r2SCAN run on Ta4N5 in I4/m finished: energy of formation = -1.24 eV/atom